Relaxed structures from a DFT study of the reaction O-H* + (O)2InMe* → (O)3In* + CH4 (later ligand exchange; following O-H* + InMe3 → O-InMe2* + CH4 and then O-H* + O-InMe2* → (O)2InMe* + CH4; the grafted In is bonded to three O of the surface) on hydroxylated bixbyite In2O3(111), with 3.4 bridging OH per nm²

They can include metastable forms and reference structures, such as a clean host or a free molecule. Learned potentials proposed many of the starting structures, and made any amorphous part.

A slab (CH13In49O78), relaxed in r2SCAN+rVV10 with the first 49 atoms held:
141
Lattice="14.3236 0 0 -7.1618 12.4046 0 0 0 25" pbc="T T F"
H 4.276 0.312 6.001
H 11.913 3.546 6
H 5.291 8.563 6
H 0.086 6.326 6.257
H -1.729 9.163 6.256
H 1.632 9.319 6.257
O 4.125 0.157 6.938
O 12.12 3.493 6.937
O 5.232 8.755 6.94
O -0.043 6.332 7.211
O 1.694 9.202 7.21
O -1.659 9.272 7.21
O 3.449 5.996 7.622
O -3.696 6.416 7.621
O 0.241 12.394 7.621
O 8.838 3.029 7.812
O 5.363 3.233 7.812
O 7.277 6.14 7.812
O 10.528 0.13 7.859
O 2.008 3.218 7.858
O 8.942 9.052 7.859
In -1.904 5.331 8.169
In 3.492 8.091 8.17
In -1.595 11.385 8.169
In 3.666 1.933 8.328
In 7.031 1.986 8.265
In 10.812 2.209 8.328
In 9.084 5.096 8.264
In 5.364 5.319 8.264
In 7 8.26 8.328
In -0.003 8.269 8.389
In 1.7 5.216 8.525
In -3.497 8.32 8.525
In 1.79 11.269 8.525
In 0.347 2.245 8.673
In -5.394 10.978 8.673
In 5.04 11.583 8.672
O 1.87 0.644 8.817
O 12.826 1.298 8.816
O 6.782 10.46 8.818
O -0.257 4.351 9.133
O 3.517 10.007 9.134
O -3.268 10.448 9.133
O 5.279 0.783 9.196
O 11.002 4.181 9.196
O 5.198 7.437 9.195
O -1.653 7.294 9.305
O 1.667 7.327 9.305
O -0.021 10.185 9.306
O 7.318 2.234 10.34
O 5.43 4.942 10.338
O 8.72 5.168 10.342
O 3.457 2.357 10.534
O 7.475 8.186 10.506
O 10.543 1.824 10.555
O 1.943 4.926 10.707
O -3.9 8.266 10.691
O 1.93 11.657 10.686
O 0.293 2.038 10.847
O -5.547 11.141 10.827
O 5.28 11.643 10.823
In 6.907 10.177 11.115
In 2.03 0.871 11.191
In 5.369 1.316 11.189
In 12.545 1.33 11.183
In 10.499 4.013 11.212
In 5.582 7.037 11.196
In 3.56 10.309 11.248
In 0 4.158 11.323
In -3.585 10.333 11.306
In 7.159 4.102 11.376
In 8.761 1.172 11.538
In 3.795 4.236 11.488
In 1.794 6.983 11.492
In 8.919 6.962 11.458
In -2.051 7.382 11.464
In 0.248 10.483 11.456
O -0.262 6.276 11.817
O 1.856 9.058 11.832
O -1.622 9.526 11.774
O 5.224 9.008 11.862
O -1.927 3.379 11.952
O -3.289 12.395 11.964
O 6.83 0.076 12.08
O 10.852 5.902 12.124
O 3.768 6.477 12.195
O 5.568 3.056 12.391
O 8.889 3.243 12.41
O 7.004 5.997 12.376
O 7.262 10.467 13.237
O 1.572 0.946 13.339
O 12.638 0.93 13.317
O 3.669 10.676 13.282
O 0.262 3.966 13.497
O 3.286 4.117 13.489
O 9.038 7.438 13.466
O -3.905 10.178 13.469
O 9.026 0.716 13.651
O -1.859 7.608 13.814
O 0.266 10.308 13.791
O 1.52 7.116 13.92
In 5.45 9.457 13.945
In -0.3 6.054 14
In -1.822 9.675 13.96
In -1.71 3.027 14.119
In 2.11 9.357 14.089
In -3.779 12.338 14.117
In 7.077 0.07 14.213
In 10.664 6.308 14.326
In 7.072 12.328 14.293
In 3.457 6.129 14.369
In 7.284 6.266 14.446
In 8.754 9.262 14.448
In 10.867 0.041 14.493
In 1.851 2.928 14.466
In 8.943 2.898 14.497
In 5.157 3.218 14.459
O -1.988 5.041 14.78
O -1.909 11.61 14.804
O 6.968 2.139 14.886
O 8.946 5.005 14.89
O 5.417 5.293 14.908
O 3.626 1.851 15.03
O 10.869 2.189 15.029
O 3.84 8.346 14.976
O 6.904 8.279 14.989
O -0.021 1.931 15.415
O 5.426 11.251 15.37
O -5.521 11.365 15.411
O 2.134 4.811 15.703
O -4.101 8.108 15.686
O 2.546 10.919 15.712
H -0.185 1.955 16.364
H -5.477 11.458 16.368
H -4.184 8 16.638
In 4.096 9.96 16.584
H 2.228 4.81 16.66
H 5.903 8.856 18.185
C 4.892 9.196 18.402
H 4.289 8.356 18.738
H 4.909 9.969 19.168

A slab (CH13In49O78), relaxed in r2SCAN+rVV10 with the first 49 atoms held:
141
Lattice="14.3236 0 0 -7.1618 12.4046 0 0 0 25" pbc="T T F"
H 4.276 0.312 6.001
H 11.913 3.546 6
H 5.291 8.563 6
H 0.086 6.326 6.257
H -1.729 9.163 6.256
H 1.632 9.319 6.257
O 4.125 0.157 6.938
O 12.12 3.493 6.937
O 5.232 8.755 6.94
O -0.043 6.332 7.211
O 1.694 9.202 7.21
O -1.659 9.272 7.21
O 3.449 5.996 7.622
O -3.696 6.416 7.621
O 0.241 12.394 7.621
O 8.838 3.029 7.812
O 5.363 3.233 7.812
O 7.277 6.14 7.812
O 10.528 0.13 7.859
O 2.008 3.218 7.858
O 8.942 9.052 7.859
In -1.904 5.331 8.169
In 3.492 8.091 8.17
In -1.595 11.385 8.169
In 3.666 1.933 8.328
In 7.031 1.986 8.265
In 10.812 2.209 8.328
In 9.084 5.096 8.264
In 5.364 5.319 8.264
In 7 8.26 8.328
In -0.003 8.269 8.389
In 1.7 5.216 8.525
In -3.497 8.32 8.525
In 1.79 11.269 8.525
In 0.347 2.245 8.673
In -5.394 10.978 8.673
In 5.04 11.583 8.672
O 1.87 0.644 8.817
O 12.826 1.298 8.816
O 6.782 10.46 8.818
O -0.257 4.351 9.133
O 3.517 10.007 9.134
O -3.268 10.448 9.133
O 5.279 0.783 9.196
O 11.002 4.181 9.196
O 5.198 7.437 9.195
O -1.653 7.294 9.305
O 1.667 7.327 9.305
O -0.021 10.185 9.306
O 7.325 2.232 10.344
O 5.442 4.929 10.337
O 8.72 5.183 10.345
O 10.53 1.843 10.529
O 3.478 2.351 10.525
O 7.449 8.208 10.533
O 1.955 4.893 10.675
O -3.902 8.282 10.693
O 1.969 11.648 10.726
O 0.301 2.036 10.829
O -5.565 11.137 10.847
O 5.25 11.625 10.831
In 12.54 1.359 11.111
In 2.049 0.876 11.173
In 5.385 1.309 11.189
In 10.503 4.046 11.212
In 5.565 7.049 11.207
In 6.884 10.183 11.192
In 0.012 4.164 11.291
In -3.583 10.34 11.313
In 3.586 10.309 11.308
In 7.16 4.111 11.384
In 0.274 10.482 11.443
In 8.777 1.193 11.526
In 3.802 4.215 11.499
In 1.789 6.927 11.453
In 8.904 6.982 11.472
In -2.06 7.4 11.456
O -0.286 6.288 11.754
O 1.872 9.034 11.788
O -1.587 9.553 11.789
O -1.916 3.422 11.903
O 5.189 9.012 11.951
O -3.262 12.388 11.953
O 6.873 0.064 12.089
O 10.829 5.935 12.13
O 3.76 6.41 12.145
O 5.596 3.029 12.406
O 8.909 3.254 12.419
O 7 6.008 12.381
O 12.576 0.955 13.167
O 1.631 0.972 13.291
O 7.143 10.488 13.34
O 0.317 4.032 13.426
O 3.279 4.037 13.501
O 9.011 7.468 13.482
O -3.894 10.176 13.464
O 3.612 10.597 13.513
O 9.081 0.771 13.657
O 1.484 6.998 13.802
O -1.863 7.639 13.789
In -0.347 6.053 13.943
O 0.387 10.282 13.913
In 2.095 9.063 13.963
In -1.794 9.69 13.964
In -1.581 3.076 14.05
In 5.373 9.377 14.125
In -3.764 12.339 14.119
In 7.114 0.092 14.203
In 14.276 0.074 14.235
In 3.476 6.031 14.348
In 10.658 6.347 14.331
In 10.94 0.107 14.361
In 8.998 2.933 14.506
In 5.153 3.166 14.474
In 7.279 6.263 14.458
In 8.735 9.302 14.47
In 1.779 2.908 14.55
O -2.001 5.072 14.746
O 3.781 8.117 14.776
O -1.861 11.618 14.772
O 7.025 2.128 14.907
O 8.964 5.019 14.901
O 5.458 5.223 14.892
O 6.913 8.272 15.046
O 3.622 1.824 15.07
O 11.022 2.305 15.094
O -0.158 1.998 15.341
O -5.45 11.391 15.381
O 5.554 11.859 15.499
O 2.143 4.803 15.7
O -4.091 8.133 15.685
H -5.42 11.516 16.335
O 10.353 0.031 16.489
H -4.178 8.016 16.635
H 9.596 0.58 16.72
In 12.304 1.157 16.681
H 2.194 4.836 16.66
H -1.789 3.127 18.47
C 12.65 2.05 18.584
H -0.661 1.826 18.913
H 11.93 1.67 19.306

A slab (CH13In49O78), relaxed in r2SCAN+rVV10 with the first 49 atoms held:
141
Lattice="14.3236 0 0 -7.1618 12.4046 0 0 0 25" pbc="T T F"
H 4.276 0.312 6.001
H 11.913 3.546 6
H 5.291 8.563 6
H 0.086 6.326 6.257
H -1.729 9.163 6.256
H 1.632 9.319 6.257
O 4.125 0.157 6.938
O 12.12 3.493 6.937
O 5.232 8.755 6.94
O -0.043 6.332 7.211
O 1.694 9.202 7.21
O -1.659 9.272 7.21
O 3.449 5.996 7.622
O -3.696 6.416 7.621
O 0.241 12.394 7.621
O 8.838 3.029 7.812
O 5.363 3.233 7.812
O 7.277 6.14 7.812
O 10.528 0.13 7.859
O 2.008 3.218 7.858
O 8.942 9.052 7.859
In -1.904 5.331 8.169
In 3.492 8.091 8.17
In -1.595 11.385 8.169
In 3.666 1.933 8.328
In 7.031 1.986 8.265
In 10.812 2.209 8.328
In 9.084 5.096 8.264
In 5.364 5.319 8.264
In 7 8.26 8.328
In -0.003 8.269 8.389
In 1.7 5.216 8.525
In -3.497 8.32 8.525
In 1.79 11.269 8.525
In 0.347 2.245 8.673
In -5.394 10.978 8.673
In 5.04 11.583 8.672
O 1.87 0.644 8.817
O 12.826 1.298 8.816
O 6.782 10.46 8.818
O -0.257 4.351 9.133
O 3.517 10.007 9.134
O -3.268 10.448 9.133
O 5.279 0.783 9.196
O 11.002 4.181 9.196
O 5.198 7.437 9.195
O -1.653 7.294 9.305
O 1.667 7.327 9.305
O -0.021 10.185 9.306
O 7.32 2.221 10.342
O 5.431 4.943 10.332
O 8.72 5.185 10.34
O 10.522 1.841 10.542
O 3.483 2.359 10.514
O 7.446 8.199 10.518
O 1.94 4.888 10.686
O -3.9 8.273 10.692
O 1.965 11.652 10.724
O 0.302 2.028 10.833
O -5.548 11.141 10.83
O 5.261 11.643 10.833
In 2.07 0.875 11.138
In 12.534 1.37 11.111
In 5.395 1.315 11.186
In 10.498 4.032 11.217
In 5.551 7.082 11.219
In 6.89 10.168 11.151
In 0.007 4.145 11.31
In -3.574 10.333 11.308
In 3.589 10.341 11.335
In 7.143 4.122 11.356
In 0.274 10.48 11.441
In 3.8 4.225 11.489
In 1.781 6.931 11.454
In 8.901 6.977 11.467
In -2.061 7.383 11.463
In 8.77 1.181 11.556
O -0.285 6.259 11.778
O 1.878 9.039 11.789
O -1.579 9.539 11.783
O -1.915 3.413 11.916
O -3.251 12.389 11.946
O 5.186 9.05 11.982
O 6.867 0.059 12.095
O 10.828 5.916 12.135
O 3.75 6.423 12.139
O 5.577 3.046 12.391
O 8.86 3.248 12.381
O 6.987 6.021 12.372
O 12.609 0.956 13.185
O 7.268 10.442 13.235
O 1.665 1.005 13.261
O 0.282 3.961 13.492
O 3.27 4.062 13.491
O 9.024 7.473 13.466
O -3.862 10.177 13.457
O 3.577 10.689 13.539
O 9.058 0.712 13.71
O 1.486 6.998 13.812
O -1.864 7.622 13.778
O 0.373 10.257 13.922
In -0.342 6.041 13.966
In 2.112 9.088 13.954
In -1.781 9.674 13.963
In -7.16 12.403 14.039
In -1.623 3.063 14.107
In -3.735 12.336 14.105
In 7.104 0.082 14.213
In 5.391 9.499 14.191
In 3.474 6.066 14.342
In 10.649 6.332 14.332
In 10.997 0.221 14.432
In 7.25 6.315 14.447
In 1.813 2.897 14.534
In 8.882 2.997 14.463
In 5.136 3.197 14.458
In 8.766 9.296 14.452
O 10.846 2.433 14.833
O -1.989 5.08 14.787
O 3.795 8.16 14.771
O -1.857 11.607 14.79
O 6.966 2.143 14.88
O 8.909 5.07 14.899
O 5.435 5.255 14.89
O 6.927 8.315 15.048
O 3.622 1.826 15.065
O 5.665 11.465 15.288
O -0.197 1.791 15.397
O -5.427 11.402 15.352
O 2.131 4.776 15.704
O -4.068 8.135 15.678
H -5.36 11.537 16.303
H 10.806 1.528 16.522
O 11.053 0.594 16.646
H -4.184 8.009 16.624
H 2.197 4.791 16.663
In 13.153 0.472 16.834
H 0.891 0.524 18.583
C 14.173 0.231 18.697
H 6.948 11.597 19.015
H 13.704 0.865 19.447

A slab (CH13In49O78), relaxed in r2SCAN+rVV10 with the first 49 atoms held:
141
Lattice="14.3236 0 0 -7.1618 12.4046 0 0 0 25" pbc="T T F"
H 4.276 0.312 6.001
H 11.913 3.546 6
H 5.291 8.563 6
H 0.086 6.326 6.257
H -1.729 9.163 6.256
H 1.632 9.319 6.257
O 4.125 0.157 6.938
O 12.12 3.493 6.937
O 5.232 8.755 6.94
O -0.043 6.332 7.211
O 1.694 9.202 7.21
O -1.659 9.272 7.21
O 3.449 5.996 7.622
O -3.696 6.416 7.621
O 0.241 12.394 7.621
O 8.838 3.029 7.812
O 5.363 3.233 7.812
O 7.277 6.14 7.812
O 10.528 0.13 7.859
O 2.008 3.218 7.858
O 8.942 9.052 7.859
In -1.904 5.331 8.169
In 3.492 8.091 8.17
In -1.595 11.385 8.169
In 3.666 1.933 8.328
In 7.031 1.986 8.265
In 10.812 2.209 8.328
In 9.084 5.096 8.264
In 5.364 5.319 8.264
In 7 8.26 8.328
In -0.003 8.269 8.389
In 1.7 5.216 8.525
In -3.497 8.32 8.525
In 1.79 11.269 8.525
In 0.347 2.245 8.673
In -5.394 10.978 8.673
In 5.04 11.583 8.672
O 1.87 0.644 8.817
O 12.826 1.298 8.816
O 6.782 10.46 8.818
O -0.257 4.351 9.133
O 3.517 10.007 9.134
O -3.268 10.448 9.133
O 5.279 0.783 9.196
O 11.002 4.181 9.196
O 5.198 7.437 9.195
O -1.653 7.294 9.305
O 1.667 7.327 9.305
O -0.021 10.185 9.306
O 7.329 2.251 10.332
O 5.458 4.943 10.332
O 8.725 5.224 10.338
O 10.561 1.846 10.531
O 3.479 2.343 10.535
O 7.449 8.201 10.516
O 1.939 4.877 10.69
O -3.91 8.287 10.712
O 1.941 11.659 10.675
O -5.539 11.141 10.839
O 5.249 11.647 10.837
O 0.298 2.009 10.861
In 6.882 10.179 11.121
In 2.058 0.864 11.191
In 5.445 1.304 11.195
In 12.538 1.333 11.197
In 10.513 4.055 11.214
In 5.558 7.057 11.2
In 0.002 4.127 11.317
In -3.571 10.345 11.308
In 3.542 10.342 11.283
In 7.176 4.143 11.378
In 1.777 6.92 11.45
In 8.779 1.204 11.487
In 3.818 4.216 11.469
In 8.892 6.998 11.492
In -2.061 7.395 11.465
In 0.259 10.501 11.455
O -0.305 6.239 11.773
O 1.859 9.016 11.753
O -1.611 9.54 11.781
O 5.153 9.028 11.881
O -3.229 12.397 11.92
O -1.93 3.382 11.965
O 6.893 0.066 12.15
O 3.757 6.413 12.127
O 10.81 5.951 12.161
O 5.612 3.055 12.38
O 8.901 3.331 12.386
O 6.988 6.048 12.406
O 7.19 10.407 13.204
O 12.694 0.915 13.335
O 1.689 0.885 13.383
O 3.534 10.67 13.423
O 9.191 0.842 13.487
O 0.292 3.929 13.488
O 3.343 4.067 13.479
O 8.946 7.516 13.519
O -3.845 10.281 13.528
O 1.484 6.971 13.804
O -1.859 7.625 13.803
O 0.37 10.204 13.8
In 2.097 9.078 13.934
In -0.347 6.013 13.952
In 5.302 9.472 13.989
In -1.744 9.693 13.964
In 3.61 0.004 14.063
In -1.654 3.015 14.136
In 7.384 0.011 14.34
In 3.494 6.054 14.323
In 7.162 12.29 14.28
In 10.653 6.338 14.352
In 8.8 9.366 14.449
In 10.901 0.119 14.518
In 1.908 2.91 14.484
In 9.013 2.94 14.461
In 5.279 3.197 14.456
In 7.292 6.324 14.486
O 3.797 8.144 14.729
O -1.997 5.037 14.769
O -1.729 11.624 14.788
O 7.087 2.136 14.888
O 8.961 5.054 14.891
O 5.487 5.277 14.91
O 3.73 1.86 15.041
O 10.929 2.241 15.069
O 6.854 8.43 15.216
O 0.058 1.936 15.407
O 5.455 11.265 15.374
O 2.193 4.777 15.704
O -4.112 8.075 15.678
O -6.012 11.047 15.688
O 1.951 11.868 15.702
H -0.048 1.931 16.365
H 2.369 4.753 16.649
H -3.916 8.114 16.617
In 6.712 10.12 16.664
H 1.897 11.998 16.653
C 6.317 9.625 18.698
H 5.249 9.456 18.813
H 6.858 8.714 18.947
H 6.636 10.432 19.354

A slab (CH13In49O78), relaxed in r2SCAN+rVV10 with the first 49 atoms held:
141
Lattice="14.3236 0 0 -7.1618 12.4046 0 0 0 25" pbc="T T F"
H 4.276 0.312 6.001
H 11.913 3.546 6
H 5.291 8.563 6
H 0.086 6.326 6.257
H -1.729 9.163 6.256
H 1.632 9.319 6.257
O 4.125 0.157 6.938
O 12.12 3.493 6.937
O 5.232 8.755 6.94
O -0.043 6.332 7.211
O 1.694 9.202 7.21
O -1.659 9.272 7.21
O 3.449 5.996 7.622
O -3.696 6.416 7.621
O 0.241 12.394 7.621
O 8.838 3.029 7.812
O 5.363 3.233 7.812
O 7.277 6.14 7.812
O 10.528 0.13 7.859
O 2.008 3.218 7.858
O 8.942 9.052 7.859
In -1.904 5.331 8.169
In 3.492 8.091 8.17
In -1.595 11.385 8.169
In 3.666 1.933 8.328
In 7.031 1.986 8.265
In 10.812 2.209 8.328
In 9.084 5.096 8.264
In 5.364 5.319 8.264
In 7 8.26 8.328
In -0.003 8.269 8.389
In 1.7 5.216 8.525
In -3.497 8.32 8.525
In 1.79 11.269 8.525
In 0.347 2.245 8.673
In -5.394 10.978 8.673
In 5.04 11.583 8.672
O 1.87 0.644 8.817
O 12.826 1.298 8.816
O 6.782 10.46 8.818
O -0.257 4.351 9.133
O 3.517 10.007 9.134
O -3.268 10.448 9.133
O 5.279 0.783 9.196
O 11.002 4.181 9.196
O 5.198 7.437 9.195
O -1.653 7.294 9.305
O 1.667 7.327 9.305
O -0.021 10.185 9.306
O 7.32 2.222 10.342
O 5.431 4.943 10.331
O 8.72 5.185 10.34
O 10.522 1.84 10.542
O 3.483 2.359 10.514
O 7.446 8.199 10.518
O 1.94 4.887 10.687
O -3.9 8.273 10.692
O 1.965 11.652 10.724
O 0.302 2.027 10.833
O -5.548 11.142 10.83
O 5.26 11.643 10.833
In 2.069 0.875 11.139
In 12.532 1.37 11.112
In 5.395 1.315 11.185
In 10.499 4.032 11.217
In 5.552 7.082 11.219
In 6.89 10.168 11.152
In 0.007 4.144 11.31
In -3.574 10.333 11.309
In 3.589 10.34 11.334
In 7.144 4.122 11.356
In 0.274 10.48 11.441
In 3.801 4.225 11.488
In 1.781 6.93 11.454
In 8.901 6.978 11.467
In -2.061 7.384 11.463
In 8.769 1.181 11.556
O -0.285 6.258 11.778
O 1.878 9.038 11.789
O -1.579 9.539 11.783
O -1.914 3.413 11.918
O -3.251 12.389 11.946
O 5.187 9.05 11.983
O 6.867 0.059 12.094
O 10.828 5.916 12.135
O 3.75 6.424 12.138
O 5.578 3.047 12.39
O 8.861 3.248 12.381
O 6.987 6.021 12.372
O 12.608 0.956 13.186
O 7.269 10.443 13.237
O 1.664 1.007 13.262
O 0.282 3.958 13.495
O 3.272 4.064 13.49
O 9.024 7.474 13.466
O -3.861 10.177 13.457
O 3.576 10.688 13.538
O 9.057 0.712 13.709
O 1.485 6.997 13.813
O -1.864 7.621 13.778
O 0.372 10.256 13.921
In -0.343 6.041 13.966
In 2.111 9.086 13.954
In -1.779 9.674 13.963
In -7.16 12.403 14.043
In -1.623 3.06 14.11
In -3.734 12.337 14.104
In 7.104 0.083 14.213
In 5.391 9.5 14.192
In 3.475 6.066 14.343
In 10.649 6.332 14.332
In 10.995 0.219 14.431
In 7.251 6.316 14.448
In 1.817 2.898 14.532
In 8.882 2.997 14.463
In 5.139 3.199 14.457
In 8.767 9.297 14.452
O 10.845 2.432 14.834
O -1.99 5.079 14.786
O 3.795 8.159 14.77
O -1.856 11.607 14.79
O 6.967 2.143 14.882
O 8.91 5.07 14.899
O 5.436 5.256 14.889
O 6.928 8.315 15.049
O 3.625 1.828 15.062
O 5.663 11.462 15.289
O -0.202 1.785 15.403
O -5.424 11.404 15.352
O 2.136 4.775 15.705
O -4.067 8.136 15.677
H -5.354 11.547 16.302
H 10.798 1.523 16.519
O 11.044 0.588 16.643
H -4.182 8.009 16.623
H 2.204 4.788 16.664
In 13.144 0.465 16.837
C 14.128 0.205 18.717
H 7.519 11.671 18.713
H 0.49 1.033 18.886
H 13.384 0.174 19.511

A slab (CH13In49O78), relaxed in r2SCAN+rVV10 with the first 49 atoms held:
141
Lattice="14.3236 0 0 -7.1618 12.4046 0 0 0 27.5" pbc="T T F"
H 4.276 0.312 6.001
H 11.913 3.546 6
H 5.291 8.563 6
H 0.086 6.326 6.257
H -1.729 9.163 6.256
H 1.632 9.319 6.257
O 4.125 0.157 6.938
O 12.12 3.493 6.937
O 5.232 8.755 6.94
O -0.043 6.332 7.211
O 1.694 9.202 7.21
O -1.659 9.272 7.21
O 3.449 5.996 7.622
O -3.696 6.416 7.621
O 0.241 12.394 7.621
O 8.838 3.029 7.812
O 5.363 3.233 7.812
O 7.277 6.14 7.812
O 10.528 0.13 7.859
O 2.008 3.218 7.858
O 8.942 9.052 7.859
In -1.904 5.331 8.169
In 3.492 8.091 8.17
In -1.595 11.385 8.169
In 3.666 1.933 8.328
In 7.031 1.986 8.265
In 10.812 2.209 8.328
In 9.084 5.096 8.264
In 5.364 5.319 8.264
In 7 8.26 8.328
In -0.003 8.269 8.389
In 1.7 5.216 8.525
In -3.497 8.32 8.525
In 1.79 11.269 8.525
In 0.347 2.245 8.673
In -5.394 10.978 8.673
In 5.04 11.583 8.672
O 1.87 0.644 8.817
O 12.826 1.298 8.816
O 6.782 10.46 8.818
O -0.257 4.351 9.133
O 3.517 10.007 9.134
O -3.268 10.448 9.133
O 5.279 0.783 9.196
O 11.002 4.181 9.196
O 5.198 7.437 9.195
O -1.653 7.294 9.305
O 1.667 7.327 9.305
O -0.021 10.185 9.306
O 7.329 2.251 10.332
O 5.458 4.943 10.332
O 8.725 5.224 10.338
O 10.561 1.846 10.531
O 3.479 2.343 10.535
O 7.449 8.201 10.516
O 1.939 4.877 10.69
O -3.91 8.287 10.712
O 1.941 11.658 10.675
O -5.539 11.141 10.839
O 5.249 11.647 10.837
O 0.298 2.009 10.861
In 6.882 10.179 11.121
In 2.058 0.865 11.19
In 5.445 1.304 11.196
In 12.538 1.333 11.196
In 10.513 4.055 11.214
In 5.558 7.057 11.2
In 0.002 4.127 11.317
In -3.571 10.345 11.308
In 3.542 10.341 11.283
In 7.176 4.143 11.378
In 1.777 6.92 11.45
In 8.78 1.204 11.487
In 3.818 4.216 11.469
In 8.892 6.998 11.492
In -2.061 7.395 11.464
In 0.259 10.5 11.455
O -0.305 6.239 11.774
O 1.86 9.016 11.753
O -1.612 9.54 11.781
O 5.153 9.028 11.882
O -3.229 12.397 11.92
O -1.93 3.382 11.965
O 6.893 0.066 12.15
O 3.757 6.413 12.127
O 10.81 5.952 12.162
O 5.613 3.055 12.38
O 8.901 3.331 12.386
O 6.988 6.048 12.406
O 7.191 10.407 13.204
O 12.694 0.916 13.334
O 1.689 0.886 13.383
O 3.533 10.67 13.423
O 9.191 0.842 13.487
O 0.292 3.929 13.488
O 3.344 4.067 13.479
O 8.945 7.516 13.52
O -3.845 10.281 13.528
O 1.484 6.971 13.804
O -1.859 7.625 13.805
O 0.37 10.204 13.799
In 2.097 9.078 13.933
In -0.347 6.013 13.952
In 5.302 9.472 13.989
In -1.744 9.692 13.964
In 3.61 0.004 14.063
In -1.654 3.015 14.136
In 7.384 0.01 14.34
In 3.493 6.054 14.322
In 7.162 12.29 14.279
In 10.654 6.338 14.353
In 8.799 9.367 14.449
In 10.902 0.119 14.517
In 1.909 2.909 14.484
In 9.014 2.939 14.46
In 5.28 3.197 14.456
In 7.292 6.324 14.486
O 3.797 8.144 14.728
O -1.997 5.037 14.769
O -1.729 11.624 14.788
O 7.087 2.136 14.888
O 8.962 5.054 14.891
O 5.488 5.278 14.91
O 3.73 1.86 15.041
O 10.93 2.241 15.069
O 6.855 8.432 15.219
O 0.057 1.935 15.407
O 5.456 11.266 15.373
O 2.192 4.777 15.703
O -4.113 8.074 15.679
O -6.01 11.049 15.686
O 1.95 11.866 15.702
H -0.051 1.927 16.365
H 2.366 4.752 16.648
H -3.91 8.116 16.616
In 6.713 10.122 16.663
H 1.895 11.998 16.652
C 6.314 9.656 18.703
H 5.244 9.492 18.816
H 6.852 8.749 18.969
H 6.632 10.474 19.345

A slab (H9In49O78), relaxed in r2SCAN+rVV10 with the first 49 atoms held:
136
Lattice="14.3236 0 0 -7.1618 12.4046 0 0 0 27.5" pbc="T T F"
H 4.276 0.312 6.001
H 11.913 3.546 6
H 5.291 8.563 6
H 0.086 6.326 6.257
H -1.729 9.163 6.256
H 1.632 9.319 6.257
O 4.125 0.157 6.938
O 12.12 3.493 6.937
O 5.232 8.755 6.94
O -0.043 6.332 7.211
O 1.694 9.202 7.21
O -1.659 9.272 7.21
O 3.449 5.996 7.622
O -3.696 6.416 7.621
O 0.241 12.394 7.621
O 8.838 3.029 7.812
O 5.363 3.233 7.812
O 7.277 6.14 7.812
O 10.528 0.13 7.859
O 2.008 3.218 7.858
O 8.942 9.052 7.859
In -1.904 5.331 8.169
In 3.492 8.091 8.17
In -1.595 11.385 8.169
In 3.666 1.933 8.328
In 7.031 1.986 8.265
In 10.812 2.209 8.328
In 9.084 5.096 8.264
In 5.364 5.319 8.264
In 7 8.26 8.328
In -0.003 8.269 8.389
In 1.7 5.216 8.525
In -3.497 8.32 8.525
In 1.79 11.269 8.525
In 0.347 2.245 8.673
In -5.394 10.978 8.673
In 5.04 11.583 8.672
O 1.87 0.644 8.817
O 12.826 1.298 8.816
O 6.782 10.46 8.818
O -0.257 4.351 9.133
O 3.517 10.007 9.134
O -3.268 10.448 9.133
O 5.279 0.783 9.196
O 11.002 4.181 9.196
O 5.198 7.437 9.195
O -1.653 7.294 9.305
O 1.667 7.327 9.305
O -0.021 10.185 9.306
O 7.307 2.256 10.33
O 5.464 4.964 10.343
O 8.725 5.222 10.34
O 10.541 1.831 10.525
O 3.485 2.353 10.52
O 7.46 8.197 10.537
O 1.936 4.89 10.693
O -3.911 8.277 10.719
O 1.956 11.65 10.686
O 0.276 2.021 10.835
O -5.54 11.137 10.83
O 5.252 11.652 10.838
In 6.886 10.179 11.127
In 2.061 0.879 11.175
In 5.393 1.281 11.22
In 12.535 1.333 11.172
In 10.491 4.003 11.188
In 5.573 7.074 11.213
In -0.007 4.133 11.314
In 3.563 10.345 11.301
In -3.553 10.357 11.306
In 7.166 4.146 11.379
In -2.056 7.395 11.443
In 0.27 10.488 11.449
In 8.737 1.195 11.462
In 3.818 4.224 11.467
In 1.784 6.93 11.461
In 8.908 6.992 11.523
O -0.315 6.254 11.784
O 1.889 9.036 11.781
O -1.578 9.495 11.776
O 5.153 9.045 11.9
O 12.377 3.354 11.971
O -3.279 12.386 11.99
O 6.862 0.038 12.12
O 10.849 5.899 12.087
O 3.77 6.427 12.129
O 5.605 3.052 12.379
O 8.886 3.327 12.388
O 7.052 6.077 12.412
O 7.214 10.421 13.2
O 12.62 0.872 13.342
O 1.623 1.067 13.26
O 9.096 0.835 13.466
O 0.272 3.963 13.463
O 3.331 4.089 13.469
O -3.797 10.147 13.46
O 3.601 10.696 13.502
O 9.151 7.433 13.642
O 1.476 6.991 13.78
O 0.368 10.213 13.811
O -1.92 7.588 13.912
In -0.334 6.016 13.967
In 2.094 9.093 13.965
In -1.733 9.68 13.951
In -1.654 2.985 14.13
In 5.317 9.453 14.051
In 10.692 6.09 14.212
In -3.78 12.315 14.22
In -7.142 12.37 14.171
In 7.282 0.005 14.332
In 3.498 6.063 14.328
In 8.833 9.353 14.366
In 10.804 0.175 14.473
In 1.885 2.936 14.454
In 8.936 2.899 14.457
In 5.212 3.158 14.454
In 7.283 6.289 14.513
O -1.968 4.98 14.794
O 3.757 8.147 14.758
O -1.812 11.607 14.769
O 7.025 2.107 14.9
O 8.956 4.993 14.894
O 5.475 5.231 14.893
O 3.659 1.853 15.046
O 10.883 2.246 15.036
O 6.809 8.307 14.962
O -5.584 11.509 15.283
O -0.013 2.001 15.37
O 5.785 11.137 15.567
O 2.133 4.819 15.67
O 1.933 11.9 15.691
H -0.141 1.953 16.324
O 8.936 9.044 16.533
In 7.33 10.173 16.475
H 2.276 4.797 16.62
H 1.91 11.991 16.648
